We ran r2SCAN+rVV10 on Sn2CdGeSeSTe2 in Pm (2 + 2 superlattice) and found that its average distance from Ge to its 3 nearest neighbors is 2.679 Å and its average distance from Cd to its 3 nearest neighbors is 2.832 Å.
We ran GGA-PBEsol on Cs2SnGeCl2Br4 in #8 (1 + 1 superlattice) and found that its average distance from Ge to its 3 nearest neighbors is 2.548 Å and its average distance from Sn to its 3 nearest neighbors is 2.759 Å.